Calculations on an atomically thin sheet of ordered Cd0.5Zn0.5Cl2 (biaxial strain ε∥ = +3.6%) with DFT-PBEsol (remark: doubtful) yield a directionally averaged hole effective mass (harmonic mean) of 1.970 mₑ.
With SCAN, we obtain for Zr2CN (P4/mmm, No. 123) (remark: doubtful: it includes the strain energy of another functional's geometry) a ΔE vs. Pmmn order of 2.709 meV/atom.
With DFT-PBE, we obtain for copper zinc hafnium sulfide (Cu2ZnHfS4) (I-4, No. 82) (+2% axial strain along [110] at fixed cross-section) a conduction-band effective mass of 0.58 mₑ.
Calculations on LuPbAsI2 (P-6m2, No. 187) with rVV10 yield a directionally averaged hole effective mass (harmonic mean) of 0.786 mₑ.
With DFT-r2SCAN, we obtain for 3C-carborundum ([001]–[110] shear strain: +3.6%) a calculated smallest valence-to-conduction band gap at the same k-point of 4.777 eV. Experimentally, unstrained SiC (3C, F-43m) has a smallest direct gap of 6.0 eV (298 K).
Calculations on ordered Hf0.5Zr0.5O2 (Pc, No. 7) ((001) biaxial strain, ε = -2.4%) with DFT-PBEsol yield a calculated band gap of 4.05 eV.
With SCAN, we obtain for Cu3Se2 (Cmm2) (-1.2% biaxial strain in the (001) plane) a density of states within about 0.2 eV of the Fermi energy of 0.823 states/eV per atom.
With DFT-r2SCAN, we obtain for ε-cobalt monosilicide ((001) biaxial strain, ε = -2%) a strain energy of 12.90 meV/atom and an average of the two in-plane principal stresses (tension taken as positive) of -9.922 GPa.
Calculations on ordered Ta0.5Nb0.5P (R-3m, No. 166) with PET-OMAD-S (machine-learned potential) yield an enthalpy of formation of -0.59 eV atom⁻¹.
Calculations on KGdIr2S6 (P4/mmm) with DFT-PBE yield a density of states within about 0.2 eV of the Fermi energy of 0.758 states/eV per atom and a spin polarisation near the Fermi level of 4.23 %.
With DFT-PBEsol, we obtain for ReSSe (P3m1) a density of states within about 0.4 eV of the Fermi energy of 0.701 states/eV per atom.
With DFT-PBEsol, we obtain for TiTaC (P3m1) an enthalpy of formation of -0.64 eV atom⁻¹.
With rev-vdW-DF2, we obtain for Pb2Zr2Se3Te3 (Amm2, No. 38) a volume per atom of 32.5 A^3/atom.
Calculations on B1 magnesium telluride ((001) biaxial strain, ε = +0.5%) with GW (G0W0@PBE) yield a calculated band gap of 1.16 eV. Measurements on unstrained MgTe (phase not stated) find a band gap of 3.6 eV.
With GLLB-SC, we obtain for SrAgOF (P4/nmm, No. 129) (under 2 GPa pressure) a calculated smallest valence-to-conduction band gap at the same k-point of 1.602 eV.
With DFT-PBE, we obtain for rock-salt NaBr (Fm-3m) (-0.75% biaxial strain in the (111) plane) a strain energy of 0.569 meV/atom and an average of the two in-plane principal stresses (tension taken as positive) of -0.271 GPa.
With DFT-r2SCAN, we obtain for SnSi3 (P3m1) (at 3 GPa) a volume per atom of 22.7 A^3/atom.
Calculations on SbSe3 (P4/mmm, No. 123) with PET-OMAD-S (machine-learned potential) yield an enthalpy of formation of 0.09 eV atom⁻¹.
Calculations on ordered W0.25Mo0.75Te2 (Pmm2, No. 25) (uniaxial strain ∥ [100]: -1%) with HSE06@PBE yield a calculated smallest valence-to-conduction band gap at the same k-point of 1.274 eV.
With AM05+SOC, we obtain for δ-tungsten mononitride a density of states within about 0.2 eV of the Fermi energy of 0.543 states/eV per atom and a ⟨vF⟩ of 6.486 10⁵ m/s.
Calculations on Mn3Co3AsP2 (P-6, No. 174) with PET-OMat-S (machine-learned potential) yield a single-crystal elastic constant C44 of 81.51 GPa, a Poisson's ratio νH in the Hill approximation of 0.285, a polycrystalline longitudinal sound velocity of 6.018 km/s, a vt (polycrystal) of 3.299 km/s and a Debye characteristic temperature from elastic data of 480.4 K.
With WC, we obtain for CdGa2GeN4 (I-4, No. 82) ((001) biaxial strain, ε = +1.5%) a conduction-band effective mass of 0.12 mₑ.
Calculations on Mg2SnSiO6 (R3, No. 146) with DFT-PBE yield a conduction-band effective mass of 0.36 mₑ.
With GW (G0W0@PBE), we obtain for rutile germanium oxide ([100]–[001] shear strain: +2.25%) a calculated band gap of 3.05 eV. Experiment gives unstrained GeO2 (rutile, P42/mnm) an optical gap of 5.35 eV (direct-allowed transition).
With DFT-PBEsol, we obtain for intermetallic ScTiCu2 (P4/mmm, No. 123) ((001) biaxial strain, ε = -1.2%) an ε⊥ (normal to the (001) plane) of 1.347 %.
With optB88-vdW, we obtain for lead tin titanium oxide (Pb2SnTiO6) (P4/mmm, No. 123) (remark: doubtful: it includes the strain energy of another functional's geometry) an enthalpy of formation of -2.13 eV atom⁻¹.
With DFT-PBEsol, we obtain for BaTl2 (P63/mmc) (+1.5% biaxial strain in the (0001) plane, other dimensions held) a mean nearest-neighbour distance of 3.281 Å, a distance from barium to the closest atom in its first coordination shell of 3.512 Å and a longest Ba–X distance (X = first-shell neighbor) of 4.150 Å.
Calculations on Cs2CuAsI6 (Fm-3m, No. 225) with DFT-PBE yield a volume per atom of 39.1 A^3/atom.
With DFT-PBE, we obtain for mercury tin selenide (HgSnSe2) (R-3m, No. 166) a minimum optical phonon frequency ω_min at the Γ point (imaginary modes negative) of 56.96 cm-1.
Calculations on zinc-blende GaSb (F-43m) with PET-OMat-S (machine-learned potential) yield a volume per atom of 30.0 A^3/atom.
Calculations on terbium nickel silicide (Tb2Ni12Si7) (P-6, No. 174) with DFT-PBE yield a volume per atom of 12.9 A^3/atom.
Calculations on Ag2As2S3Te3 (Cm, No. 8) (in the Ag2Sb2S3Te3 lattice) with DFT-PBE yield a mean nearest-neighbour distance of 2.479 Å and a mean first-shell distance at the As site of 2.536 Å.